Formula  Space group  Case  Method  Remark  Result
rutile-type TiO<sub>2</sub> with 2 substitutional Lu on the Ti sublattice and 1 vacancy on the O sublattice per 16-formula-unit cell  -  lowest-energy configuration found, relaxed to zero stress, space group P1, parent rutile axes with a ≤ b  DFT (PBEsol)  not checked against measurements; the rutile cell can't hold a distortion that may lower it; the cell is polar, so this may be a frozen ferroelectric's response; undoped rutile TiO2 comes out much too soft; includes local shifts around the defects  ionic polarisation using formal charges 11.8 μC/cm²
sapphire (Al<sub>2</sub>O<sub>3</sub>)  -  Au<sub>Al</sub>, lowest formation energy configuration for each q  DD-r2SCAN  not checked against measurements  lowest diagonal component of the elastic dipole tensor in its principal axes, for charge state -2 and a Fermi level at the valence band edge (positive if it swells the crystal) 11.8 eV; intermediate principal component of the defect elastic dipole in charge state -2, Fermi energy at the valence-band maximum, positive for a defect that expands the host 37.5 eV; most positive principal value of the elastic dipole tensor for charge state -2, Fermi level pinned at the VBM (positive for an expansive defect) 37.5 eV
monoclinic InGaZnO<sub>4</sub>  P2/m  nearest-neighbor Al<sub>Ga</sub>–F<sub>O</sub> pair, Ga and Zn ordered in rows, charge +1, on the O site with 1 Ga at 1.94 Å and 3 In at 2.21 to 2.23 Å, atom: O with 1 Al at 1.79 Å, 1 Ga at 1.91 Å and 1 Zn at 2.01 Å, 1.8 Å from the defect  PBEsol ΔSCF on r2SCAN geometries  such values missed their lab check  O 1s binding energy shift with respect to the corresponding site in the pristine bulk 0.31 eV; O 1s core-level binding energy shift relative to the average over O sites in the perfect crystal 0.57 eV
AlB2-type NbB<sub>2</sub>  -  -  DFT (r2SCAN)  not checked against measurements  Nb p contribution to the projected density of states at the Fermi level 1 %; Nb d-orbital share of the PDOS at E<sub>F</sub> 74 %; B-s fraction of the projected DOS at the Fermi energy 1 %; B p contribution to the projected density of states at the Fermi level 24 %
rutile-structured TiO<sub>2</sub>  -  (110) film strained 50% of the way to the lattice of SnO2, space group Ima2, the ideal rutile cell's axes a ≤ b  r2SCAN+rVV10  not checked against measurements; undoped rutile TiO2 comes out much too soft  average Ti polar off-centering along a 0.000 Å; mean Ti polar displacement ⟨u<sub>b</sub>⟩ 0.000 Å; average polar shift of Ti in the c direction 0.117 Å
otherwise H-covered Si(110)  -  reaction PH3(g) → PH2* + H* (dissociative adsorption) at two top atoms that surface each other across a trough (bare Si and bare Si), 1.25 nm² cell  HSE06-D3(BJ)//r2SCAN+rVV10  not checked against measurements  precursor-state adsorption energy before reaction (negative = bound) -1.17 eV; reaction energy ΔE, separated reactants → product -2.63 eV
gas-phase dissociation HfH3(SH)⁺ (rearranged) → HfH3⁺ + SH  -  -  ωB97M-V//ωB97X-D3(BJ)  not checked against measurements  energy of dissociation at 0 K 2.73 eV
SiH<sub>3</sub>⁻ + SiCl fragmentation channel of gas-phase Si(SiH<sub>3</sub>)Cl⁻  -  -  ωB97M-V//ωB97X-D3(BJ)  not checked against measurements  energy of dissociation at 0 K 2.59 eV
amorphous In-Ga-Zn oxide (In:Ga:Zn = 1:3:6)  -  In atom (neighbours O at 2.06, 2.10, 2.11, 2.27 and 2.27 Å; nearest metal Zn at 3.03 Å; 2.48 Å from the defect) at an O vacancy (charge +1; the missing O was bonded to 3 In and 1 Zn; nearest metals In at 2.3 Å, Zn at 2.5 Å, In at 2.5 Å, In at 2.6 Å and In at 3.0 Å)  LAK on r2SCAN geometries  not checked against measurements; a learned potential made the glass; it may ionize in a larger cell; the isotropic part lacks core polarization; this form is never the stable one in HSE06  isotropic hyperfine parameter a for In-115 109 MHz; ¹¹⁵In hyperfine coupling tensor principal component (smallest in magnitude) 107 MHz; principal value of A(¹¹⁵In) with the second-largest magnitude 107 MHz; principal value of A(¹¹⁵In) with the largest magnitude 111 MHz
a-In-Ga-O (cation ratio In:Ga = 3:1)  -  metal with a share of the trapped electrons at an O vacancy (charge 0)  r2SCAN ΔSCF  not checked against measurements; a learned potential made the glass; some sites may ionize in a larger cell; some sites aren't minima in HSE06; some sites include a lasting rearrangement of the glass  ΔE<sub>B</sub>(In 3d) relative to the In average in the defect-free film (mean of the 5 sites coordinated to 5 O) -0.29 eV
reaction of adsorbed cyclo[C(CHCH<sub>2</sub>)CHCHCHCH] with adsorbed O to adsorbed cyclo[C(CHCH)CHCHCHCH] and OH on Ru(0001)  -  -  RPBE//rev-vdW-DF2  -  activation barrier with respect to the separately adsorbed reactants 1.65 eV
the reaction CH3CH(CH3)NC(CH3)NC(CH2)CH3* → CH3C(CH2)NC(CH3)NC(CH3)CH3* + H* on Ni-terminated δ-Ni2Si(100) (axes b < a < c)  -  -  harmonic transition-state theory on RPBE//rev-vdW-DF2  -  log10(k<sub>f</sub>/s⁻¹) at 200 °C 2.0; log10(k<sub>f</sub>/s⁻¹) at 300 °C 4.0; log10(k<sub>f</sub>/s⁻¹) at 400 °C 5.4; log10 of the reverse rate constant in s⁻¹ at 300 °C, per site at unit coverages 7.3
La/F co-doped o-Hf<sub>0.5</sub>Zr<sub>0.5</sub>O<sub>2</sub> (nonpolar Pbcn, La on 12.5% of cation sites, F on 6.25% of anion sites)  -  fully relaxed Hf<sub>14</sub>Zr<sub>14</sub>La<sub>4</sub>O<sub>60</sub>F<sub>4</sub> supercell, one special quasi-random structure  HSE06 on r2SCAN+rVV10 geometries  not checked against measurements  ΔE vs. Pca2_1 17.7 meV per formula unit
Re-for-Hf substitution in a freestanding 1T-phase HfS<sub>2</sub> monolayer  -  -  rev-vdW-DF2  such values missed their lab check  double donor level (+/2+) above E<sub>v</sub> -0.40 eV; double donor level (+/2+) below E<sub>c</sub> 1.62 eV; position of the +2/+1 defect transition level relative to E<sub>vac</sub> -6.92 eV; donor level (0/+) above E<sub>v</sub> -0.06 eV; donor level (0/+) below E<sub>c</sub> 1.28 eV; position of the +1/0 defect transition level relative to E<sub>vac</sub> -6.58 eV
vacancy-compensated Pr-doped Pca2₁ ZrO<sub>2</sub>, Pr on 6.25% of cation sites and vacancies on 1.56% of O sites  -  fully relaxed Zr<sub>30</sub>Pr<sub>2</sub>O<sub>63</sub> supercell, one special quasi-random structure  DFT (PBEsol)  not checked against measurements  Hill bulk modulus, B<sub>H</sub> 195 GPa; isotropic aggregate shear modulus, (G<sub>V</sub> + G<sub>R</sub>)/2 93 GPa
a-SiO<sub>2</sub> with an OH site density of 4.1 sites/nm²  -  reaction O-H* + MoOCl4 → O-MoOCl3* + HCl at a full inhibitor layer of ethanol (bound by EtOH + OH* → C2H5O* + H2O; 3.4 per nm²), less one molecule per cell,, cell footprint 1.45 nm², gas pressure set to 10 Pa  transition-state theory on r2SCAN+rVV10  not checked against measurements; an unconfirmed saddle; one patch of a glass that a learned potential made; the separated products may be too high; the slab has a lower form; with estimated vibrations  base-10 logarithm of the per-site net rate in s⁻¹ at 250 °C, assuming no competing reactions 0.9; base-10 logarithm of the per-site net rate in s⁻¹ at 400 °C, assuming no competing reactions 0.5; base-10 logarithm of the per-site net rate in s⁻¹ at 550 °C, assuming no competing reactions 0.2
gaseous isopropoxodimethylgallium (GaMe2(OiPr))  -  O atom (bonded to C and Ga), isolated-molecule calculation  HSE06 ΔSCF on r2SCAN+rVV10 geometries  its lab check passed, but lacked some of these elements  oxygen 1s ionisation energy referred to the vacuum level and calibrated against one measured line 536.39 eV; XPS chemical shift of O 1s vs. O bonded to 2 H in H<sub>2</sub>O(g) -3.51 eV
formation of cyclo[CCCH<sub>2</sub>CH<sub>2</sub>CHCHCHCH<sub>2</sub>]* and H* from cyclo[CCH<sub>2</sub>CH<sub>2</sub>CHCHCHCH<sub>2</sub>CH]* on the IrAl(110) facet with Al/Ir termination  -  -  rev-vdW-DF2  not checked against measurements  surface reaction energy ΔE, each adsorbate in its own cell -0.64 eV
substitutional C on the Te site in freestanding 2H-MoTe<sub>2</sub> monolayer  -  -  dielectric-dependent range-separated hybrid r2SCAN  a charge is only barely stable  most stable charge state for E<sub>F</sub> at midgap 0.00 e; highest accessible stable charge state q 1 e; minimum stable defect charge q<sub>min</sub> -1 e
aluminum–cerium co-doped tetragonal Hf<sub>0.5</sub>Zr<sub>0.5</sub>O<sub>2</sub> (P42/nmc), on 12.5% and 6.25% of cation sites respectively, with 3.12% of O sites vacant as compensation  -  fully relaxed Hf<sub>13</sub>Zr<sub>13</sub>Al<sub>4</sub>Ce<sub>2</sub>O<sub>62</sub> supercell, one special quasi-random structure  DFT (r2SCAN)  not checked against measurements; the tetragonal cell is distorted, and is tetragonal only on average  mean electronic dielectric constant 4.76
clean (110)-oriented GaP surface  -  reaction Al(CH3)3(g) → Al(CH3)2* + CH3* (dissociative adsorption; Al(CH3)2 goes to the P atom and CH3 to the Ga atom) at two bonded surface atoms (bare Ga and bare P), computational cell spanning 1.25 nm^2  r2SCAN+rVV10  -  zero-point correction to the barrier height measured from the adsorbed reactants 0.02 eV; ΔZPE (separated reactants → transition state) 0.06 eV; ZPE correction to E<sub>ads</sub> (before reaction) 0.05 eV; zero-point correction to the reaction energy (from the separated reactants to the product) 0.06 eV
SiH<sub>2</sub>F-GeH<sub>3</sub> + CH3C(O)OOH reaction in water (Si-Ge bond oxidation, cluster model of SiGe)  -  multistep oxidation in 1 M etchant with 3 extra explicit solvent waters  ωB97M-V/SMD//B3LYP-D4  this method missed its lab check  electronic energy change on forming the reactant complex from the isolated reactants -29.2 kJ mol⁻¹; electronic energy ΔE of transition state 1 (hydrogen transfer and Si–O bond formation) referenced to the free reactants -14.0 kJ mol⁻¹; electronic energy of the adduct intermediate relative to the separated reactants -15.8 kJ mol⁻¹; electronic energy of the second transition state relative to the separated reactants (Si-O forms, Ge-O forms, Si-Ge breaks and O-O breaks) 21.8 kJ/mol; electronic energy change from the isolated reactants to the product complex -505.4 kJ mol⁻¹
gas-phase reaction Ta(NEt2)5 + H2S → Ta(NEt2)4(SH) + HNEt2  -  -  ωB97M-V//PBE0-D3(BJ)  not checked against measurements  reaction enthalpy at 298 K -45.0 kJ mol⁻¹; Gibbs free energy of reaction at 298 K and 1 bar -61 kJ mol⁻¹; Gibbs free energy of reaction at 500 K and 1 bar -71 kJ mol⁻¹; Gibbs free energy of reaction at 700 K and 1 bar -81 kJ mol⁻¹
H-covered GaN(0001), strained by −3.0% in its plane  -  reaction H* + H* → H2(g) (recombinative desorption) at two neighbouring top atoms (Ga-H and Ga-H), H on three top atoms in four, 0.99 nm² cell  ωB97M-V//r2SCAN+rVV10  r2SCAN+rVV10 missed its lab check on barriers  E<sub>a</sub> 2.94 eV; E<sub>b</sub>,rev referenced to the adsorbed products 0.47 eV
gaseous Ta(vinyl)F4  -  name: tetrafluoro(vinyl)tantalum  binary-encounter-Bethe (BEB) theory on Hartree-Fock orbitals with an ωB97M-V threshold  not checked against measurements; Hartree-Fock's electronic state may differ from DFT's  total ionisation cross section σ<sub>ion</sub> for 100 eV electrons 11.1 Å²; total ionisation cross section σ<sub>ion</sub> for 200 eV electrons 9.87 Å²; total ionisation cross section σ<sub>ion</sub> for 500 eV electrons 6.38 Å²; total ionisation cross section σ<sub>ion</sub> for 1000 eV electrons 4.03 Å²
the gas-phase dissociation Mo(NtBu)(NMe2) → Mo(NtBu) + NMe2  -  -  r2SCAN-D4//ωB97X-D3(BJ)  not checked against measurements; a ground state's spin is unsure  bond dissociation energy (BDE) at 0 K 3.81 eV
an O vacancy near the interface of amorphous Al2O3 on amorphous InGaZnO4  -  1.4 Å into the amorphous Al2O3 from interface 2, total charge 0, reaction: the O vacancy + H2 → 2 H on its cations  DFT (r2SCAN)  one path at one site in one model; only H's modes are counted; not checked against measurements  zero-point vibrational energy (ZPVE) correction to the forward barrier height, with H -0.069 eV; forward-barrier shift from zero-point motion with deuterium -0.049 eV; ZPE correction to the reverse activation energy (H) -0.060 eV; zero-point contribution to the barrier of the back reaction with deuterium -0.043 eV; zero-point vibrational energy (ZPVE) correction to the energy of reaction, with H -0.009 eV; zero-point vibrational energy (ZPVE) correction to the energy of reaction, deuterium case -0.006 eV
Ca adatom on a free-standing 1H-TaS<sub>2</sub> monolayer containing a single top-layer S vacancy  -  at its adsorption site for approach from above  rev-vdW-DF2  the same calculation in r2SCAN+rVV10 missed its lab check  height above the mid-plane of the sheet 2.89 Å
pristine NiAl (110) facet  -  C atom (bonded to H, C and S, and to Al of the surface; one of 2 alike) of intact adsorbed thiophene, surface concentration Γ = 1.08 nm⁻²  PBEsol ΔSCF on r2SCAN+rVV10 geometries  not checked against measurements  core-level C 1s binding-energy shift (relative to C bonded to H, C and S in gaseous thiophene, after adding the adsorbate-free surface's work function) -1.97 eV
clean monoclinic HfO<sub>2</sub>(001) slab  -  C atom (in C2H5S; bonded to 3 H and C) of reacted EtSH (split into C2H5S (on Hf) and H (on O)), surface concentration Γ = 0.95 nm⁻²  r2SCAN on r2SCAN+rVV10 geometries  the surface is metastable, as it has a lower form; other products may be lower  net Bader charge of the carbon atom in the ground state 0.09 e; Bader charge of C with the core hole (hole charge included) -1.09 e; gain in QTAIM electron population of the adsorbate due to the core hole (exaggerates the charge transfer) 0.15
the gas-phase dissociative ionization e⁻ + Si2F6 → SiF3SiF2 + F⁺ + 2 e⁻  -  parent molecule: hexafluorodisilane  PBE0-D3(BJ)//ωB97X-D3(BJ)  not checked against measurements  thermochemical onset at 0 K 23.99 eV
CH3I adsorbed on Si-terminated MnP-type RhSi(011) (axes b < a < c)  -  -  detailed balance with unit sticking on r2SCAN+rVV10//rev-vdW-DF2  the same calculation in rev-vdW-DF2 missed its lab check on binding energies  log10 k<sub>des</sub>(200 °C) in s⁻¹ 7.7; log10 k<sub>des</sub>(300 °C) in s⁻¹ 8.9; log10 k<sub>des</sub>(400 °C) in s⁻¹ 9.7